First-principles data

Formula, Space group, System, Theory, Result
Ru16O45(NO3), P321, no spin, r2SCAN, energy of formation -0.80 eV/atom
orthorhombic Cs2 Hg3 Se4, Ibam, (011) surface, r2SCAN+rVV10, surface energy 0.30 J/m2
monoclinic As2 O9 Zn4, P2_1/c, (11-1) surface, r2SCAN, surface energy 0.59 J/m2
orthorhombic Na2 O7 Sn3, Pnma, -, r2SCAN, volume 12.7 Å³/atom
Hf9W4Co, P63/mmc, "(10-11) surface, no spin", r2SCAN, work function 3.90 eV
Ruddlesden-Popper Sr3Cr2O7, I4/mmm, -, HSE06, calculated band gap 0.00 eV
orthorhombic Hf2 O1, Pnnm, (201) surface, r2SCAN, surface energy 2.15 J/m2
monoclinic Mg3 O4 Zn1, Cm, neutral point defect V_{O}, r2SCAN, change of the net moment by a vacancy 0.00 μB